Calculated properties

AlIn4Zr5 (space group P4/mmm) by r2SCAN, for the best-conducting or the mean polarisation (remark: above a zero of ε1 at 1.27 eV that is too damped to count) → lowest plasmon resonance energy (max-conductivity or avg. polarization) 14.54 eV
AlNi3Tm3 (space group Cmcm) by r2SCAN, for the best-conducting or the mean polarisation (remark: above a zero of ε1 at 5.77 eV that is too damped to count) → lowest plasmon resonance energy (max-conductivity or avg. polarization) 14.67 eV
CuLaSrSi3 (space group Cmmm) by r2SCAN, for the best-conducting or the mean polarisation (remark: above a zero of ε1 at 0.77 eV that is too damped to count) → lowest plasmon resonance energy (max-conductivity or avg. polarization) 13.55 eV
Nb2Se (space group C2/m) by r2SCAN+rVV10, for the best-conducting or the mean polarisation (remark: above a zero of ε1 at 0.88 eV that is too damped to count) → lowest plasmon resonance energy (max-conductivity or avg. polarization) 21.44 eV
Ni2AlP (space group P21/c) by r2SCAN, for the best-conducting or the mean polarisation (remark: above a zero of ε1 at 1.07 eV that is too damped to count) → lowest plasmon resonance energy (max-conductivity or avg. polarization) 20.61 eV
YAu2Si2 (space group I4/mmm) by r2SCAN, for the best-conducting or the mean polarisation (remark: above a zero of ε1 at 1.69 eV that is too damped to count) → lowest plasmon resonance energy (max-conductivity or avg. polarization) 15.26 eV
Sc3Pt2In3 (space group P-62m) by r2SCAN, for the best-conducting or the mean polarisation (remark: above a zero of ε1 at 2.71 eV that is too damped to count) → lowest plasmon resonance energy (max-conductivity or avg. polarization) 12.45 eV
CuIr2Sc3 (space group Cmmm) by r2SCAN, for the best-conducting or the mean polarisation (remark: above a zero of ε1 at 2.53 eV that is too damped to count) → lowest plasmon resonance energy (max-conductivity or avg. polarization) 12.71 eV